* Ba$_{3}$CaH$_{8}$ (space group Pm$\bar{3}$m, No. 221): GGA-PBE (remark: doubtful) static dielectric constant 12.2
* AgFeHf$_{2}$O$_{6}$ (space group R3, No. 146): PET-OMat-S (machine-learned potential) lowest optical phonon at the zone centre (negative if imaginary) 81.72 cm⁻¹
* HfZrNi2Si4 (space group Pm): PET-OMat-S (machine-learned potential) bulk modulus 141 GPa
* Pb2TiSnO6 (space group Amm2): GGA-PBEsol lattice constant a 3.995 Å, lattice constant b 7.966 Å, lattice constant c 8.236 Å, density 8.579 g/cm³, mean distance to the nearest neighbour 2.045 Å
* BiSb5Se9, sheet, +2.4% uniaxial strain in its plane, at right angles to a shortest lattice vector: HSE06@PBE computed band gap 0.88 eV
* Co$_{2}$NiPt (space group Cmmm, No. 65): GGA-PBEsol density of states within about 0.2 eV of the Fermi level 1.110 states/eV per atom, mean Fermi velocity 3.193 10⁵ m/s, spin polarisation near the Fermi level -67.45 %, largest spin moment on one atom 1.691 μB
* Co$_{6}$Pd (space group C2/m, No. 12), -3% biaxial strain in the (100) plane, other dimensions held: WC magnetic moment 1.43 μB/atom
* GaN$_{2}$Sb (space group P3m1, No. 156): GGA-PBE volume 17.0 Å³/atom